Task: estimate the DFT (PBEsol) result for the band of the O-H stretch of hydrogen-bonded OH bonded to Si (one mode per cell) at the reacting site after the step Zr-O-H* + HfCl4 → Zr-O-HfCl3* + HCl (earlier: ZrCl4 binds at O-H and loses Cl as HCl, then H2O replaces the grafted group's Cl with OH, releasing HCl (three times)) on hydroxylated (101) face of α-cristobalite SiO₂ with 4.9 OH nm⁻² present as single silanols (supercell cross-section 1.6 nm²) (remark: not checked against measurements; the product may have lower forms).
Answer: per-cell infrared absorption intensity for light polarized normal to the surface 180 km/mol